{"compound": "hydroxylated rutile SnO2(110) with 4.7 terminal OH and 4.7 bridging OH per nm², with CO adsorbed", "system": "0.78 intact molecules per nm²", "method": "r2SCAN+rVV10", "E_def,surf [eV]": 0.03, "deformation energy of the adsorbate [eV]": 0.00, "adsorbate-surface interaction energy relative to the deformed fragments [eV]": -0.24, "non-local dispersion part of the adsorption energy [eV]": -0.11, "change in zero-point energy upon adsorption [eV]": 0.03, "top harmonic vibrational wavenumber of the adsorbate [1/cm]": 2203}
{"compound": "GaEt3 adsorbed on Ru(0001), with a full layer of H in fcc hollows", "system": "0.99 intact molecules per nm²", "method": "r2SCAN+rVV10", "E_def,surf [eV]": 0.00, "deformation energy of the adsorbate [eV]": 0.03, "adsorbate-surface interaction energy relative to the deformed fragments [eV]": -0.87, "non-local dispersion part of the adsorption energy [eV]": -0.65}
{"compound": "O3 adsorbed on fluorinated α-Al2O3(0001), with 15.3 bridging F per nm²", "system": "coverage 0.73 per nm², intact", "method": "r2SCAN+rVV10", "E_def,surf [eV]": 0.00, "deformation energy of the adsorbate [eV]": 0.00, "adsorbate-surface interaction energy relative to the deformed fragments [eV]": -0.21, "non-local dispersion part of the adsorption energy [eV]": -0.13, "change in zero-point energy upon adsorption [eV]": 0.02, "top harmonic vibrational wavenumber of the adsorbate [1/cm]": 1242}
{"compound": "SbI3 on α-cristobalite SiO2(101) with 4.9 single silanols per nm²", "system": "0.61 intact molecules per nm²", "method": "r2SCAN+rVV10", "E_def,surf [eV]": 0.16, "deformation energy of the adsorbate [eV]": 0.03, "adsorbate-surface interaction energy relative to the deformed fragments [eV]": -0.98, "non-local dispersion part of the adsorption energy [eV]": -0.40, "change in zero-point energy upon adsorption [eV]": 0.01, "top harmonic vibrational wavenumber of the adsorbate [1/cm]": 194}
{"compound": "Co(CO)3(NO) adsorbed on the clean Ir(111) surface", "system": "0.98 intact molecules per nm²", "method": "r2SCAN+rVV10", "remark": "at best metastable, as a reacted form is lower in r2SCAN+rVV10", "E_def,surf [eV]": 0.75, "deformation energy of the adsorbate [eV]": 2.94, "adsorbate-surface interaction energy relative to the deformed fragments [eV]": -7.38, "non-local dispersion part of the adsorption energy [eV]": -0.73}
{"compound": "CH2F2 on a Si(100)-(2×1) slab whose dimer atoms each carry one H", "system": "0.85 intact molecules per nm²", "method": "r2SCAN+rVV10", "E_def,surf [eV]": 0.00, "deformation energy of the adsorbate [eV]": 0.00, "adsorbate-surface interaction energy relative to the deformed fragments [eV]": -0.22, "non-local dispersion part of the adsorption energy [eV]": -0.14, "change in zero-point energy upon adsorption [eV]": 0.02, "top harmonic vibrational wavenumber of the adsorbate [1/cm]": 3112}
{"compound": "CoCp2 adsorbed on hydroxylated monoclinic HfO2(-111), with 2.3 terminal OH, 2.3 bridging OH and 2.3 H2O per nm²", "system": "0.76 intact molecules per nm²", "method": "r2SCAN+rVV10", "E_def,surf [eV]": 0.14, "deformation energy of the adsorbate [eV]": 0.07, "adsorbate-surface interaction energy relative to the deformed fragments [eV]": -1.05, "non-local dispersion part of the adsorption energy [eV]": -0.48}
{"compound": "TiCl4 on H-covered Co(0001) (θ_H = 1 ML, fcc hollows)", "system": "1.19 intact molecules per nm²", "method": "r2SCAN+rVV10", "E_def,surf [eV]": 0.00, "deformation energy of the adsorbate [eV]": 0.00, "adsorbate-surface interaction energy relative to the deformed fragments [eV]": -0.46, "non-local dispersion part of the adsorption energy [eV]": -0.36, "change in zero-point energy upon adsorption [eV]": 0.01, "top harmonic vibrational wavenumber of the adsorbate [1/cm]": 502}
{"compound": "GaCl3 adsorbed at a hydroxylated wurtzite ZnO(0001) surface bearing 5.6 OH in bridging sites per nm²", "system": "0.92 intact molecules per nm²", "method": "r2SCAN+rVV10", "remark": "partly dissociated, with a bond stretched by over 18%; the slab has an unscreened polarization field; at best metastable, as a reacted form is lower in r2SCAN+rVV10; a bond of the surface opens", "E_def,surf [eV]": 2.07, "deformation energy of the adsorbate [eV]": 2.24, "adsorbate-surface interaction energy relative to the deformed fragments [eV]": -7.52, "non-local dispersion part of the adsorption energy [eV]": -0.39, "change in zero-point energy upon adsorption [eV]": 0.03, "top harmonic vibrational wavenumber of the adsorbate [1/cm]": 574}
{"compound": "WOCl4 adsorbed on the clean W(110) surface", "system": "0.88 intact molecules per nm²", "method": "r2SCAN+rVV10", "remark": "partly dissociated, with a bond stretched by over 18%; at best metastable, as a reacted form is lower in r2SCAN+rVV10", "E_def,surf [eV]": 0.53, "deformation energy of the adsorbate [eV]": 5.35, "adsorbate-surface interaction energy relative to the deformed fragments [eV]": -11.15, "non-local dispersion part of the adsorption energy [eV]": -0.87, "change in zero-point energy upon adsorption [eV]": 0.00, "top harmonic vibrational wavenumber of the adsorbate [1/cm]": 540}
{"compound": "CO adsorption on TiN(111) carrying a complete O overlayer in the positions of the next N plane", "system": "1.08 intact molecules per nm²", "method": "r2SCAN+rVV10", "remark": "an idealized termination", "E_def,surf [eV]": 0.00, "deformation energy of the adsorbate [eV]": 0.00, "adsorbate-surface interaction energy relative to the deformed fragments [eV]": -0.13, "non-local dispersion part of the adsorption energy [eV]": -0.10, "change in zero-point energy upon adsorption [eV]": 0.01, "top harmonic vibrational wavenumber of the adsorbate [1/cm]": 2189}
{"compound": "SiCl4 on hydroxylated m-ZrO2(-111) (2.3 terminal OH, 2.3 bridging OH, 2.3 H2O per nm²)", "system": "0.75 intact molecules per nm²", "method": "r2SCAN+rVV10", "remark": "at best metastable, as a reacted form is lower in r2SCAN+rVV10; a bond of the surface opens", "E_def,surf [eV]": 2.71, "deformation energy of the adsorbate [eV]": 4.10, "adsorbate-surface interaction energy relative to the deformed fragments [eV]": -8.35, "non-local dispersion part of the adsorption energy [eV]": -0.62, "change in zero-point energy upon adsorption [eV]": 0.03, "top harmonic vibrational wavenumber of the adsorbate [1/cm]": 661}
{"compound": "HfF4 adsorbed on β-Si3N4(0001) with 6.0 NH2 and 6.0 NH per nm²", "system": "coverage 0.67 per nm², intact", "method": "r2SCAN+rVV10", "E_def,surf [eV]": 0.53, "deformation energy of the adsorbate [eV]": 0.99, "adsorbate-surface interaction energy relative to the deformed fragments [eV]": -3.14, "non-local dispersion part of the adsorption energy [eV]": -0.30, "change in zero-point energy upon adsorption [eV]": 0.02, "top harmonic vibrational wavenumber of the adsorbate [1/cm]": 649}
{"compound": "SiMe3Cl adsorbed on bare Mo(110)", "system": "coverage 0.89 per nm², intact", "method": "r2SCAN+rVV10", "remark": "at best metastable, as a reacted form is lower in r2SCAN+rVV10", "E_def,surf [eV]": 0.05, "deformation energy of the adsorbate [eV]": 0.06, "adsorbate-surface interaction energy relative to the deformed fragments [eV]": -0.91, "non-local dispersion part of the adsorption energy [eV]": -0.44}
{"compound": "amorphous Si2N2O surface (NH2: 1.7 nm⁻², OH: 3.4 nm⁻², NH: 3.4 nm⁻²) with adsorbed HF", "system": "0.85 intact molecules per nm²", "method": "r2SCAN+rVV10", "remark": "one small patch, and a learned potential made the glass; the surface is metastable, as it has a lower form", "E_def,surf [eV]": 0.23, "deformation energy of the adsorbate [eV]": 0.36, "adsorbate-surface interaction energy relative to the deformed fragments [eV]": -1.50, "non-local dispersion part of the adsorption energy [eV]": -0.08, "change in zero-point energy upon adsorption [eV]": 0.05, "top harmonic vibrational wavenumber of the adsorbate [1/cm]": 1857}
{"compound": "HF adsorbed on Pt(111), with a quarter layer of O in fcc hollows (2×2)", "system": "coverage 0.94 per nm², intact", "method": "r2SCAN+rVV10", "E_def,surf [eV]": 0.02, "deformation energy of the adsorbate [eV]": 0.01, "adsorbate-surface interaction energy relative to the deformed fragments [eV]": -0.35, "non-local dispersion part of the adsorption energy [eV]": -0.10, "change in zero-point energy upon adsorption [eV]": 0.06, "top harmonic vibrational wavenumber of the adsorbate [1/cm]": 3762}
{"compound": "CO on an initially clean (110) surface of NiAl", "system": "1.08 intact molecules per nm²", "method": "r2SCAN+rVV10", "E_def,surf [eV]": 0.22, "deformation energy of the adsorbate [eV]": 0.02, "adsorbate-surface interaction energy relative to the deformed fragments [eV]": -1.68, "non-local dispersion part of the adsorption energy [eV]": -0.13, "change in zero-point energy upon adsorption [eV]": 0.07, "top harmonic vibrational wavenumber of the adsorbate [1/cm]": 2052}
{"compound": "HF adsorbed on the clean Ni(111) surface", "system": "1.20 intact molecules per nm²", "method": "r2SCAN+rVV10", "E_def,surf [eV]": 0.02, "deformation energy of the adsorbate [eV]": 0.01, "adsorbate-surface interaction energy relative to the deformed fragments [eV]": -0.29, "non-local dispersion part of the adsorption energy [eV]": -0.09, "change in zero-point energy upon adsorption [eV]": 0.02, "top harmonic vibrational wavenumber of the adsorbate [1/cm]": 3733}
{"compound": "SiH(NMe2)3 adsorbed on a free monolayer of MoS2, with one top S in 16 missing", "system": "coverage 0.72 per nm², intact", "method": "r2SCAN+rVV10", "remark": "the gap nearly closes, so it's sensitive to the cell and method", "E_def,surf [eV]": 0.00, "deformation energy of the adsorbate [eV]": 0.01, "adsorbate-surface interaction energy relative to the deformed fragments [eV]": -0.67, "non-local dispersion part of the adsorption energy [eV]": -0.52}
{"compound": "octafluorocyclobutane adsorbed on hydroxylated anatase TiO2(001), with 4.7 terminal OH per nm²", "system": "0.78 intact molecules per nm²", "method": "r2SCAN+rVV10", "remark": "the real surface's reconstruction is left out", "E_def,surf [eV]": 0.00, "deformation energy of the adsorbate [eV]": 0.01, "adsorbate-surface interaction energy relative to the deformed fragments [eV]": -0.49, "non-local dispersion part of the adsorption energy [eV]": -0.31}
{"compound": "freestanding WSe2 monolayer with adsorbed RuO4", "system": "0.66 intact molecules per nm²", "method": "r2SCAN+rVV10", "remark": "the gap nearly closes, so it's sensitive to the cell and method", "E_def,surf [eV]": 0.00, "deformation energy of the adsorbate [eV]": 0.02, "adsorbate-surface interaction energy relative to the deformed fragments [eV]": -0.48, "non-local dispersion part of the adsorption energy [eV]": -0.27, "change in zero-point energy upon adsorption [eV]": 0.00, "top harmonic vibrational wavenumber of the adsorbate [1/cm]": 977}
{"compound": "hexafluoroacetylacetone (enol) adsorbed on hydroxylated bixbyite Y2O3(111), with 3.1 bridging OH per nm²", "system": "0.52 intact molecules per nm²", "method": "r2SCAN+rVV10", "remark": "at best metastable, as a reacted form is lower in r2SCAN+rVV10", "E_def,surf [eV]": 1.57, "deformation energy of the adsorbate [eV]": 2.29, "adsorbate-surface interaction energy relative to the deformed fragments [eV]": -6.51, "non-local dispersion part of the adsorption energy [eV]": -0.64}
{"compound": "Sr(C5Me5)2 adsorbed on bare Cu(111)", "system": "0.67 intact molecules per nm²", "method": "r2SCAN+rVV10", "E_def,surf [eV]": 0.06, "deformation energy of the adsorbate [eV]": 0.27, "adsorbate-surface interaction energy relative to the deformed fragments [eV]": -1.90, "non-local dispersion part of the adsorption energy [eV]": -1.01}
{"compound": "Zr(NMe2)4 adsorbed on bare β-Ga2O3(010)", "system": "0.73 intact molecules per nm²", "method": "r2SCAN+rVV10", "remark": "partly dissociated, with a bond stretched by over 18%; the surface is metastable, as it has a lower form; a bond of the surface opens", "E_def,surf [eV]": 2.66, "deformation energy of the adsorbate [eV]": 4.10, "adsorbate-surface interaction energy relative to the deformed fragments [eV]": -12.50, "non-local dispersion part of the adsorption energy [eV]": -1.09}
{"compound": "Si(OEt)4 adsorbed on 4H-SiC(0001), with one H on each top Si atom", "system": "0.64 intact molecules per nm²", "method": "r2SCAN+rVV10", "E_def,surf [eV]": 0.00, "deformation energy of the adsorbate [eV]": 0.02, "adsorbate-surface interaction energy relative to the deformed fragments [eV]": -0.56, "non-local dispersion part of the adsorption energy [eV]": -0.46}
{"compound": "H2O adsorbed on hydroxylated MgO(111), with 13.1 bridging OH per nm²", "system": "coverage 1.09 per nm², intact", "method": "r2SCAN+rVV10", "E_def,surf [eV]": 0.22, "deformation energy of the adsorbate [eV]": 0.04, "adsorbate-surface interaction energy relative to the deformed fragments [eV]": -0.77, "non-local dispersion part of the adsorption energy [eV]": -0.09, "change in zero-point energy upon adsorption [eV]": 0.08, "top harmonic vibrational wavenumber of the adsorbate [1/cm]": 3862}